1. MgO (space group Fm-3m), Bi on Mg's site, charge +1, no free-carrier scattering, 1e20 defects/cm³: PBEsol (partly with r2SCAN force constants) + T-matrix and Boltzmann transport (remark: the same calculation in r2SCAN missed its lab check on dopants that give free carriers; the defect's scattering is probably a little low) lattice thermal conductivity at 300 K (free paths limited by boundaries to 20 nm) 15.2 W/(m K), lattice thermal conductivity at 300 K (free paths limited by boundaries to 100 nm) 21.8 W/(m K), lattice thermal conductivity at 300 K (free paths limited by boundaries to 1000 nm) 26.9 W/(m K)
2. the aqueous equilibrium [ZrCl4(H2O)2] + Cl⁻ ⇌ [ZrCl5(H2O)]⁻ + H2O: r2SCAN-D4/SMD//B3LYP-D4 with no outer waters (remark: the same calculation in ωB97M-V/SMD missed its lab check; the method's mean absolute error on like measurements is 8.8 log units) log10 of the binding constant at 25 °C 8.3
3. wurtzite Al0.67Sc0.33N with Ga on 16.7% of the cation sites, (0001) film at +2% biaxial strain, one quasi-random Al24Sc16Ga8N48 cell, uniform polarization reversal through the layered hexagonal structure: r2SCAN spontaneous polarization (half the charge switched along c) 100.1 μC/cm²
4. CH3OH* dissociation to CH3O* + H* over ε-TaN(10-11) with N termination: RPBE//rev-vdW-DF2 (remark: not checked against measurements) reaction energy (each species adsorbed separately) -1.53 eV
5. gas-phase reaction SiCl3OC(CH3)(CHC(CH3)(O)) → SiCl3OC(CH3)(CHCO) + CH3: r2SCAN-D4//PBE0-D3(BJ) (remark: not checked against measurements) reaction enthalpy at 298 K 348.1 kJ/mol
6. BF3(ads) on Si0.5Ge0.5(100)-(2×1)-Cl, with two Cl per dimer, one on each atom, non-dissociative adsorption, θ = 0.82 nm⁻²: r2SCAN+rVV10 (remark: one random arrangement of the alloy) net Bader charge on the adsorbate -0.03 e, vacuum level shift on adsorption 0.07 eV
7. amorphous In-Ga-Zn oxide (In:Ga:Zn = 5:1:6), O atom (bonded to 1 Ga and 3 Zn; 3.02 Å from the defect) at interstitial H (charge -1; as a hydroxyl; nearest metals Zn at 2.4 Å, Ga at 2.5 Å, Zn at 2.6 Å, In at 2.8 Å and In at 3.0 Å): r2SCAN (remark: such values missed their lab check; a learned potential made the glass; it may ionize in a larger cell; metals trap two of the electrons, and in HSE06 such forms are almost never as stable as charge +1) quadrupole coupling C_Q of ¹⁷O -3.36 MHz, field-gradient asymmetry η 0.69
8. wurtzite AlN with Cr on 16.7% of the cation sites, stress-free, one quasi-random Al40Cr8N48 cell, uniform polarization reversal through the layered hexagonal structure: r2SCAN+rVV10 (remark: not checked against measurements; an electronic state is unsure) switching barrier 113.5 meV per formula unit, energy of the reversed state relative to the start, with the dopants left in place 3.0 meV per formula unit, spontaneous polarization (half the charge switched along c) 126.3 μC/cm²
9. the gas-phase ion-pair formation e⁻ + SnF4(PH3) → SnF4⁻ + PH3⁺ + e⁻: B2GP-PLYP-D3(BJ)//ωB97X-D3(BJ) (remark: not checked against measurements) thermochemical threshold energy at 0 K 7.85 eV
10. V_O defect in amorphous In-Ga-Zn oxide, In/Ga/Zn = 3/1/1: HISS (remark: a learned potential made the glass; not checked against measurements; leaves out sites that trap nothing; some of its traps are shallow in r2SCAN, and may ionise in a larger cell) standard deviation over sites of the transition level (+2/0) 0.39 eV, standard deviation over sites of the transition level (+2/0, after any downhill hop at each charge) 0.35 eV, standard deviation over sites of the transition level (+2/0, with both charges kept at one site) 0.40 eV
11. electron-impact ion-pair formation from gas-phase CHF2CF2CHF2 producing CHF2CF2⁻ and CHF2⁺, parent molecule: 1,1,2,2,3,3-hexafluoropropane: PBE0-D3(BJ)//ωB97X-D3(BJ) (remark: not checked against measurements) thermochemical threshold energy at 0 K 11.13 eV
12. monoclinic Cu2P7 (space group No. 12): r2SCAN+rVV10//rev-vdW-DF2 (remark: not checked against measurements) harmonic free energy of formation at 200 °C (from solid Cu and black phosphorus) -0.143 eV/atom, harmonic free energy of formation at 300 °C (from solid Cu and black phosphorus) -0.141 eV/atom, harmonic free energy of formation at 400 °C (from solid Cu and black phosphorus) -0.140 eV/atom
13. gas-phase electron-impact dissociative ionization GeCl3(NiPr2) + e⁻ → Cl⁺ + GeCl2(NiPr2) + 2e⁻: B2GP-PLYP-D3(BJ)//ωB97X-D3(BJ) (remark: not checked against measurements) thermochemical threshold energy at 0 K 16.65 eV
14. the reaction Ir(CH3C(O)CC(CH3)O)(acac)* → Ir(acac)* + CH3C(O)CC(CH3)O* on Ir(111), acac: acetylacetonate: RPBE//rev-vdW-DF2 (remark: this method puts whole depositions too far uphill) reaction energy (each species adsorbed separately) -0.28 eV
15. quartz (silica) (space group No. 154), S replacing O next to P replacing Si, net charge -1 e: r2SCAN (remark: such values missed their lab check) initial-state O 1s binding-energy shift from the perfect crystal (one atom 2.3 Å from the defect's centre, the lower in value of 2 sorts there) -0.83 eV, initial-state O 1s binding-energy shift from the perfect crystal (one atom 2.3 Å from the defect's centre, the higher in value of 2 sorts there) -0.60 eV, initial-state O 1s binding-energy shift from the perfect crystal (one atom 2.8 Å from the defect's centre) -1.19 eV, initial-state O 1s binding-energy shift from the perfect crystal (one atom 3.1 Å from the defect's centre, the 3rd highest in value of 3 sorts there) -1.17 eV, initial-state O 1s binding-energy shift from the perfect crystal (one atom 3.1 Å from the defect's centre, the 2nd highest in value of 3 sorts there) -1.11 eV, initial-state O 1s binding-energy shift from the perfect crystal (one atom 3.1 Å from the defect's centre, the highest in value of 3 sorts there) -0.90 eV
16. polar orthorhombic (Pca21) Hf0.5Zr0.5O2 with Nb on 12.5% of the cation sites and N on 6.25% of the anion sites, stress-free, one quasi-random Hf14Zr14Nb4O60N4 cell: r2SCAN+rVV10 volume per cation site 33.25 Å³, mean polar displacement of the anions from their fluorite sites 0.286 Å
17. beta-silicon nitride, Ge replacing Si next to C replacing N, charge +1, C1 symmetry, atom: the defect's C, with 1 N, 2 Si and 1 Ge as neighbours: RPBE at r2SCAN's lattice single-atom (Einstein) wavenumber (stiffest axis, with all other atoms held) 813 cm-1
18. anatase cell of 8 TiO2 units with 1 Nd and 1 Ta occupying Ti positions, relaxed to zero stress, lowest-energy configuration sampled, SG P1: DD-PBE0 on r2SCAN+rVV10 geometries (remark: not checked against measurements; 4f levels left out) calculated band gap 3.78 eV
19. AlCp adsorbed on Al/Co-terminated CoAl(110): r2SCAN+rVV10//rev-vdW-DF2 (remark: the same calculation in rev-vdW-DF2 missed its lab check; the slab's lower magnetic state isn't used) formation energy (against AlCp(g)) -3.49 eV, formation energy (against Al(s), CH4(g) and H2(g)) 4.25 eV
20. the third transition state in the aqueous oxidation of the Ge-Si bond of Ge(SiH3)F2-SiH3 (a cluster model of SiGe) by HO2⁻, 3 further explicit waters, etchant at 1 mol/L, multistep oxidation; at this point: Ge-O forms and O-O breaks: B3LYP-D4/C-PCM Ge-Si distance (bond to the leaving group) 4.718 Å, magnitude of the imaginary frequency 424 cm-1, Ge-O distance (forming bond) 2.620 Å, angle between the forming bond and the bond to the leaving group 24 degrees
21. reaction TeOCl(g) + e⁻ → TeCl⁺(g) + O(g) + 2e⁻: ωB97M-V//ωB97X-D3(BJ) (remark: not checked against measurements) thermochemical threshold energy at 0 K 12.35 eV
22. Mo(110), with half a layer of O in threefold hollows (2×1) versus amorphous HfO2 with 6.7 OH per nm², initial uptake of tetrakis(dimethylamido)hafnium with no inhibitor, precursor at 10 Pa: transition-state theory on r2SCAN+rVV10 (no better than guessing on published processes) (remark: this method missed its lab check on sticking probabilities; first steps on ideal surfaces, not a film's selectivity; one patch of a glass that a learned potential made; this approach missed its lab check on selectivity; uptake on O-covered Mo may be too high) log10 of the uptake rate on O-covered Mo over that on HfO2 (150 °C) 0.0, log10 of the uptake rate on O-covered Mo over that on HfO2 (250 °C) 0.0, log10 of the uptake rate on O-covered Mo over that on HfO2 (350 °C) 0.0
23. alpha-Al2O3 (space group R-3c), Cd on Al's site, net spin 2 μB at charge +1 and 1 μB at charge 0: DD-r2SCAN mass-weighted displacement ΔQ between the charge states (+1/0) 2.44 amu^½ Å, largest displacement of an atom between the charge states (+1/0) 0.18 Å
24. alpha-arsenic telluride, P replacing Te, 4i Wyckoff site, 3 As neighbours, mean distance 2.80 Å: r2SCAN+rVV10 with HSE06 band edges (remark: this method missed its lab check) highest stable charge 0.00 e, lowest stable charge -1 e
25. amorphous In-Ga oxide (In:Ga = 2:1), Ga atom (bonded to 4 O; to 5 O without the defect; 2.51 Å from the defect) at an O vacancy holding one H (charge -1; as H on metal; the missing O was bonded to 3 In and 1 Ga; nearest metals In at 1.7 Å, Ga at 2.2 Å, In at 2.2 Å, Ga at 2.5 Å and Ga at 3.5 Å): r2SCAN (remark: such values missed their lab check; a learned potential made the glass; metals trap two of the electrons, and in HSE06 such forms are almost never as stable as charge +1) quadrupole coupling C_Q of ⁷¹Ga -25.0 MHz, field-gradient asymmetry η 0.82
26. monoclinic vanadium(II) chloride (space group No. 12): rev-vdW-DF2 (remark: not checked against measurements; open d shells are described poorly without a U) harmonic free energy of formation at 200 °C (from solid V and Cl2 gas at 1 bar) -1.054 eV/atom, harmonic free energy of formation at 300 °C (from solid V and Cl2 gas at 1 bar) -1.000 eV/atom, harmonic free energy of formation at 400 °C (from solid V and Cl2 gas at 1 bar) -0.946 eV/atom
27. interstitial O at an asymmetric Σ75 (3 -4 0)/(2 -11 10) GB in fcc Cu, 52.2°, MLIP stability rank 1/96 (rank 1 most stable), solute coverage 1.04 atoms/nm²: RPBE (remark: not checked against measurements; may depend on the cell's size) segregation energy from its most stable site in bulk Cu (negative if bound) -1.01 eV
28. Al(CH3)F* → Al(CH3)* + F* on Ru(0001): harmonic transition-state theory on RPBE//rev-vdW-DF2 log10 of the forward rate constant in s⁻¹ (200 °C) 3.5, log10 of the forward rate constant in s⁻¹ (300 °C) 5.2, log10 of the forward rate constant in s⁻¹ (400 °C) 6.4, log10 of the backward rate constant in s⁻¹ (300 °C, per site at unit coverages) 11.8
29. Ga0.75Sc0.25N:B (2.08 cat%), layered hexagonal structure with the layers fixed flat, zero stress, one Ga35Sc12BN48 special quasirandom structure (SQS): PBEsol (remark: not checked against measurements) lattice constant a 3.394 Å, lattice constant c 4.612 Å
30. tetragonal rutile tin dioxide, Zn replacing Sn: r2SCAN unpaired electrons (charge +1) 1, unpaired electrons (charge -1) 1, unpaired electrons (charge -2) 0.0, local moment on the Zn atom (charge +1, in its PAW sphere) 0.08 μB
31. 3-layer stack of WSi2N4 in AbBcBbA BcCaCcB CaAbAaC stacking, registry given bottom first, anions in caps: r2SCAN+rVV10 spacing between the facing atomic planes of layers 1 and 2 (from the bottom) 2.993 Å, spacing between the facing atomic planes of layers 2 and 3 (from the bottom) 2.993 Å
32. HfN (space group Fm-3m), Ru migration by the vacancy mechanism, on Hf's site, paired with a vacancy of Hf, rich limits set by the pure elements or spontaneous vacancies, ignoring other compounds: PBEsol on r2SCAN geometries (remark: the same calculation in r2SCAN missed its lab check; a lower path may be missing; diffusion in real samples may be far faster) activation energy of diffusion with equilibrium vacancies (Hf-rich) 4.65 eV, activation energy of diffusion with equilibrium vacancies (N-rich) 2.75 eV